silicon, F interstitial paired with the O interstitial (F(i)–O(i)), net spin 0 μB at charge +1 and 1 μB at charge 0; HSE06 hybrid DFT (remark: one charge is never the lowest (negative U); from an extrapolated curve; such barriers missed their lab check, and real ones can be far lower); classical electron capture barrier at charge +1 from the configuration coordinate diagram: 0.06 eV
wurtzite AlN (P63mc), Sb on N's site, net spin 3 μB at charge +3 and 2 μB at charge +2; DD-r2SCAN (remark: the spin is unsure; such barriers missed their lab check, and real ones can be far lower); height of the crossing point above the initial-state minimum in the configuration coordinate diagram, hole capture at q = +2: 0.18 eV; Marcus barrier for hole capture in charge state +2: 0.13 eV
monoclinic HfO2 (P21/c), Sr on Hf's site next to a vacancy of O, on the O site with 3 Hf neighbours at a mean 2.08 Å, net spin 0 μB at charge +2 and 1 μB at charge +1, in a metastable form at charge +1; r2SCAN meta-GGA (remark: one charge is never the lowest (negative U); the host also self-traps holes; such barriers missed their lab check, and real ones can be far lower); height of the crossing point above the initial-state minimum in the configuration coordinate diagram, hole capture at q = +1: 0.86 eV; Marcus barrier for hole capture in charge state +1: 0.79 eV
m-zirconium dioxide, substitutional Ti on the Zr site (TiZr), net spin 0 μB at charge 0 and 1 μB at charge -1; HISS (remark: the host also self-traps holes; such barriers missed their lab check, and real ones can be far lower); height of the crossing point above the initial-state minimum in the configuration coordinate diagram, hole capture at q = -1: 2.24 eV; Marcus barrier for hole capture in charge state -1: 1.61 eV
4H-silicon carbide (P63mc), substitutional Mg on the Si site paired with the F interstitial (Mg(Si)–F(i)), on the hexagonal site of Si, net spin 0 μB at charge -1 and 1 μB at charge -2, in a metastable form at charge -1; DD-r2SCAN (remark: a lower electronic state was found; one charge is never the lowest (negative U); one vibration describes it poorly; such barriers missed their lab check, and real ones can be far lower); classical electron capture barrier at charge -1 from the configuration coordinate diagram: 2.43 eV
bixbyite indium(III) oxide (Ia-3), substitutional Se on the O site (SeO), net spin 0 μB at charge +4 and 1 μB at charge +3; HSE06 hybrid DFT (remark: it has rearranged away from the named sites; one charge is never the lowest (negative U); from an extrapolated curve; such barriers missed their lab check, and real ones can be far lower); classical electron capture barrier at charge +4 from the configuration coordinate diagram: 0.24 eV; Marcus barrier for electron capture in charge state +4: 0.22 eV
wurtzite GaN (P63mc), Sc on Ga's site next to interstitial F, net spin 1 μB at charge 0 and 0 μB at charge -1; r2SCAN meta-GGA (remark: one charge is never the lowest (negative U); from an extrapolated curve; such barriers missed their lab check, and real ones can be far lower); height of the crossing point above the initial-state minimum in the configuration coordinate diagram, hole capture at q = -1: 0.31 eV